monoclinic K6AgBr5 (space group C2/m)
functional: r2SCAN+rVV10
formation energy: -1.6 eV per atom

orthorhombic La4Ni3Ge12 (space group Pmm2)
functional: r2SCAN
formation energy: -0.6 eV per atom

rhombohedral Gd2AgAl3 (space group R-3m)
functional: r2SCAN
formation energy: -0.5 eV per atom

orthorhombic CsPO2Cl2 (space group Pnma)
functional: r2SCAN
formation energy: -1.9 eV per atom

tetragonal ScZr2AuN (space group P4/mmm)
functional: r2SCAN
formation energy: -1.2 eV per atom

cubic PdAg3 (space group Pm-3m)
functional: r2SCAN
formation energy: -0.1 eV per atom

orthorhombic CaFe2Si3 (space group Cmcm)
functional: r2SCAN
formation energy: -0.4 eV per atom

hexagonal Sr3RhN3 (space group P6_3/m)
functional: r2SCAN
formation energy: -0.6 eV per atom

SrIr3Ga2 (space group P6/mmm)
functional: r2SCAN
formation energy: -0.6 eV per atom

rhombohedral PtAgBi6 (space group R-3)
functional: r2SCAN+rVV10
formation energy: 0.0 eV per atom

NaCdAcBr6 (space group P-31c)
functional: r2SCAN+rVV10
formation energy: -1.7 eV per atom

cubic Sr2HfSnO6 (space group Fm-3m)
functional: r2SCAN
formation energy: -3.0 eV per atom

monoclinic Rh6PtZn (space group C2/m)
functional: r2SCAN
formation energy: -0.1 eV per atom

orthorhombic Sr3Rh6As5 (space group Pmmn)
functional: r2SCAN
formation energy: -0.8 eV per atom

Sc4Ru3Ir (space group I4/mmm)
functional: r2SCAN
formation energy: -0.7 eV per atom

monoclinic K2MgUS4 (space group P2/m)
functional: r2SCAN+rVV10
formation energy: -1.7 eV per atom